{"compound": "Ni3SO6", "space_group": "R3", "system": "spin polarization neglected", "method": "PBEsol+U", "remark": "doubtful: it includes the strain energy of another functional's geometry", "total energy minus that of the run with ferromagnetic starting moments [meV per Ni atom]": 2202}